DFT results

* In6SbAs2P3 [P31m]: SevenNet-0 (machine-learned potential) G$_{Hill}$ 18.27 GPa, polycrystalline Young's modulus (Hill) 48.32 GPa, highest Gamma-point phonon wavenumber of the calculated cell 293.1 cm⁻¹, formation energy referenced to the P3m1 phases of In$_2$AsP and In$_2$SbP 1.495 meV atom⁻¹, Poisson's ratio (Hill) 0.322, Vickers hardness predicted by an empirical model 2.759 GPa
* InGa5N6 [P1], neutral Ga vacancy (site 4 of 5), 24-atom cell, from the pure elements: r2SCAN formation energy E$_f$ 7.14 eV
* C11b tungsten silicide, (110) facet, 13.6 Å film: PBEsol DOS within ~0.2 eV of E$_F$ 0.444 states/eV per atom
* Pb$_5$S$_3$SeTe [R3m], (11$\bar{2}$0) facet, 6.4 Å film: HSEsol E$_{vac}$ − E$_{CBM}$ 3.85 eV
* PdPtSe$_4$ [P2/m]: rVV10 cell length a 5.041 Å, b-axis length 3.829 Å, lattice constant c 6.648 Å
* Mo₄SSeTe₆ [Pm], Bi on the Mo site (site 1 of 4), 1 out of 8: MACE-MPA-0 (machine-learned potential) (remark: doubtful: it includes the strain energy of another functional's geometry) substitution energy 3.05 eV
* GeSi$_2$ [I$\bar{4}$m2], neutral Si self-interstitial, 30-atom cell: rSCAN computed maximum gap around the Fermi energy 0.745 eV, computed E$_{LUMO}$ − E$_{HOMO}$ 0.000 eV
* CuFeHf2O6 [R3]: PBE cell length a 5.390 Å, lattice constant c 14.27 Å
* lanthanum hexaboride [Pm$\bar{3}$m], neutral vacant B site, 28-atom cell, La-rich: RPBE (remark: doubtful: it includes the strain energy of another functional's geometry) formation energy E$_f$ 2.72 eV
* Ca4SeS3O12 [Pm]: MACE-MPA-0 (machine-learned potential) polycrystalline shear wave velocity 2.995 km/s, Debye temperature derived from elastic moduli 409.3 K
* Ca2ScVO6 [I4/m]: PBE computed band gap 1.60 eV
* InPd$_2$Lu$_2$ [P4/mbm], (100) facet, 7.5 Å film: SCAN (remark: doubtful: it includes the strain energy of another functional's geometry) γ$_{surf}$ 1.45 J m⁻²
* zirconium(IV) silicate [C2]: PBE computed band gap 4.87 eV; vs measured: ZrSiO4 (phase not stated): band gap = 6.5 eV (approximate)
* MoTaSe$_4$ [P$\bar{6}$m2], substitutional Bi impurity at the Se site (next to 3 Ta), 1 in 16: vdW-DF2 DOS within ~0.4 eV of E$_F$ 0.314 states/eV per atom
* IrRu$_2$VO$_8$ [Pm]: LDA atomic volume 10.0 Å^3/atom
* InY$_5$N$_6$ [C2/m]: LDA (remark: doubtful: it includes the strain energy of another functional's geometry) formation enthalpy -1.78 eV/atom